DFT results

TaRuBe (P-62m) by r2SCAN => mean Bader basin volume V_Bader of Ta 14.0 Å3, mean Bader basin volume V_Bader of Ru 21.3 Å3, mean Bader basin volume V_Bader of Be 3.4 Å3
rhombohedral Na3MgIn3Br8 (R-3m, no. 166) by r²SCAN+rVV10 => mean Bader basin volume V_Bader of Na 9.5 Å3, mean Bader basin volume V_Bader of Mg 6.1 Å3, mean Bader basin volume V_Bader of In 31.5 Å3, mean Bader basin volume V_Bader of Br 39.9 Å3
B2 YbIr by r2SCAN => mean Bader basin volume V_Bader of Yb 13.5 Å3, mean Bader basin volume V_Bader of Ir 24.3 Å3
cubic ScZrPtCu (F-43m, no. 216) by r2SCAN => mean Bader basin volume V_Bader of Sc 10.6 Å3, mean Bader basin volume V_Bader of Zr 14.3 Å3, mean Bader basin volume V_Bader of Pt 27.8 Å3, mean Bader basin volume V_Bader of Cu 18.2 Å3
CaRu2Al10 (Cmcm) by r2SCAN => mean Bader basin volume V_Bader of Ca 13.2 Å3, mean Bader basin volume V_Bader of Ru 37.8 Å3, mean Bader basin volume V_Bader of Al 12.2 Å3
monoclinic SrAgMnTe3 (P2_1/m, no. 11) by r²SCAN+rVV10 => mean Bader basin volume V_Bader of Ag 20.4 Å3, mean Bader basin volume V_Bader of Sr 20.0 Å3, mean Bader basin volume V_Bader of Mn 13.5 Å3, mean Bader basin volume V_Bader of Te 37.5 Å3
orthorhombic Zr3IrC (Cmcm, no. 63) by r2SCAN => mean Bader basin volume V_Bader of Zr 14.5 Å3, mean Bader basin volume V_Bader of Ir 28.8 Å3, mean Bader basin volume V_Bader of C 14.9 Å3
orthorhombic K2AgAs (Cmcm, no. 63) by r²SCAN+rVV10 => mean Bader basin volume V_Bader of K 22.7 Å3, mean Bader basin volume V_Bader of Ag 30.3 Å3, mean Bader basin volume V_Bader of As 40.1 Å3
NiPtAl2 (P4/mmm) by r2SCAN => mean Bader basin volume V_Bader of Ni 15.9 Å3, mean Bader basin volume V_Bader of Pt 25.7 Å3, mean Bader basin volume V_Bader of Al 5.6 Å3
Ni6GaAl5 (Cmmm) by r2SCAN => mean Bader basin volume V_Bader of Ni 16.7 Å3, mean Bader basin volume V_Bader of Ga 12.3 Å3, mean Bader basin volume V_Bader of Al 5.8 Å3
monoclinic Au5Ge (C2, no. 5) by r2SCAN => mean Bader basin volume V_Bader of Au 18.1 Å3, mean Bader basin volume V_Bader of Ge 15.0 Å3
monoclinic TlYGeSe3 (P2_1/m, no. 11) by r²SCAN+rVV10 => mean Bader basin volume V_Bader of Tl 30.4 Å3, mean Bader basin volume V_Bader of Y 15.0 Å3, mean Bader basin volume V_Bader of Ge 19.0 Å3, mean Bader basin volume V_Bader of Se 34.6 Å3